Computed values

Task: estimate the DFT (r2SCAN) result for the (110) surface of tetragonal Pd4P (No. 88) (t_film = 5.4 Å).
Answer: surface energy 1.37 J/m²

Q: What does MACE-MPA-0 (machine-learned potential) give for monoclinic Na2Li2V4Se5S3 (No. 8)?
A: The volume is 18.1 Å³ per atom.

Q: What does optB86b-vdW give for the (100) surface of tetragonal CoAlGe (No. 129) (t_film = 11.7 Å)?
A: The density of states within about 0.2 eV of the Fermi level is 0.554 states/eV per atom, the spin polarisation near the Fermi level is 2.74 % and the largest spin moment on one atom is 0.133 μB.

Task: estimate the optB88-vdW result for a neutral vacant Pd site (site 6 of 7) in monoclinic Pd11In5 (No. 10) (In-rich case, periodic cell with 32 atoms) (remark: doubtful: it includes the strain energy of another functional's geometry).
Answer: defect formation energy 0.32 eV

Q: What does hybrid DFT (HSE06) give for hexagonal NaFeH3 (No. 194) (remark: doubtful: the run may have ended in a false, metastable or unconverged electronic or spin state)?
A: The computed band gap is 0.00 eV.

Task: estimate the DFT-PBEsol result for tetragonal BaRuP (No. 129).
Answer: bulk modulus 37 GPa

Q: What does SevenNet-0 (machine-learned potential) give for rhombohedral Sc2VAlO6 (No. 146)?
A: The shear modulus (Hill average) is 56.50 GPa, the Young's modulus (Hill average) is 152.7 GPa, the elastic constant C11 is 280.6 GPa, the elastic constant C12 is 159.7 GPa, the elastic constant C13 is 115.4 GPa and the elastic constant C33 is 220.4 GPa.

Task: estimate the DFT-PBEsol result for the (101) surface of tetragonal SrCa3Zn2 (No. 123) (t_film = 14.3 Å).
Answer: work function 3.03 eV

Task: estimate the DFT (r2SCAN) result for the (100) surface of tetragonal Fe8Pt (No. 139) (t_film = 4.3 Å).
Answer: net moment 2.69 μB per atom

Task: estimate the PET-OMAD-S (machine-learned potential) result for a neutral vacant Rh site in cubic Sc2RhZn (No. 225) (supercell size: 32 atoms, reference: pure elements).
Answer: defect formation energy 2.56 eV

Q: What does DFT-PBEsol give for neutral Ga on the Ni site in orthorhombic AgNi2GaF8 (No. 65) (24-atom simulation cell)?
A: The computed gap between filled and empty levels is 0.000 eV.

Task: estimate the DFT (r2SCAN) result for monoclinic Ta2NbTe4 (No. 6).
Answer: density of states within about 0.4 eV of the Fermi level 0.388 states/eV per atom and energy of mixing from Nb3Te4 and Ta3Te4 in the P63/m structure -1.713 meV/atom

Q: What does DFT-PBEsol give for rhombohedral B12SbP (No. 160)?
A: The bulk modulus is 184 GPa.

Q: What does MS2 give for orthorhombic SnPb2TeO4Br2 (No. 38) (remark: doubtful: it includes the strain energy of another functional's geometry)?
A: The energy of mixing from Pb3TeO4Br2 and Sn3TeO4Br2 in the Amm2 structure is -23.31 meV/atom.

Q: What does DFT-PBEsol give for the (101) surface of tetragonal MgV2Ir3 (No. 123) (t_film = 8.2 Å)?
A: The surface energy is 2.66 J/m².

Task: estimate the SG4 result for trigonal SrLaCu2Sb2 (No. 164).
Answer: density of states within about 0.2 eV of the Fermi level 0.388 states/eV per atom